DFT results

compound  space group  method  result
Pd<sub>2</sub>IrSe<sub>2</sub>  Ibam, orthorhombic  r²SCAN  average QTAIM charge of Pd 0.10 e; average QTAIM charge of Ir -0.03 e; average QTAIM charge of Se -0.08 e
AlPSe4  C2/c  r2SCAN+rVV10  average QTAIM charge of Al 2.24 e; average QTAIM charge of P 0.51 e; average QTAIM charge of Se -0.69 e
Sc<sub>2</sub>Pd<sub>2</sub>Al  C2/c, monoclinic  r²SCAN  average QTAIM charge of Sc 1.57 e; average QTAIM charge of Pd -1.94 e; average QTAIM charge of Al 0.75 e
Cs<sub>2</sub>Mg<sub>2</sub>InCl<sub>7</sub>  I4/mmm, tetragonal  r2SCAN+rVV10  average QTAIM charge of Cs 0.86 e; average QTAIM charge of Mg 1.75 e; average QTAIM charge of In 0.84 e; average QTAIM charge of Cl -0.87 e
La2SeS2  Cmc21  r2SCAN+rVV10  average QTAIM charge of La 1.86 e; average QTAIM charge of Se -1.16 e; average QTAIM charge of S -1.28 e
HfPd<sub>4</sub>Pt<sub>3</sub>  Immm, orthorhombic  r²SCAN  average QTAIM charge of Hf 1.97 e; average QTAIM charge of Pd -0.08 e; average QTAIM charge of Pt -0.55 e
Rb<sub>2</sub>HgNiF<sub>6</sub>  Fm-3m, cubic  r2SCAN+U  average QTAIM charge of Rb 0.91 e; average QTAIM charge of Hg 1.32 e; average QTAIM charge of Ni 1.50 e; average QTAIM charge of F -0.77 e
Sr3Fe2RhO9  P-3m1  r2SCAN+U  average QTAIM charge of Sr 1.65 e; average QTAIM charge of Fe 1.91 e; average QTAIM charge of Rh 1.96 e; average QTAIM charge of O -1.19 e
Nb<sub>3</sub>SIBr<sub>6</sub>  P3m1, trigonal  r2SCAN+rVV10  average QTAIM charge of Nb 1.51 e; average QTAIM charge of S -0.88 e; average QTAIM charge of I -0.46 e; average QTAIM charge of Br -0.53 e
MnNiRh<sub>2</sub>  I-4m2, tetragonal  r²SCAN  average QTAIM charge of Mn 0.84 e; average QTAIM charge of Ni -0.02 e; average QTAIM charge of Rh -0.41 e
NbNiZn  P-62m, hexagonal  r²SCAN  average QTAIM charge of Nb 0.93 e; average QTAIM charge of Ni -0.72 e; average QTAIM charge of Zn -0.20 e
MnCo3  P4/mmm  r²SCAN  average QTAIM charge of Mn 0.45 e; average QTAIM charge of Co -0.15 e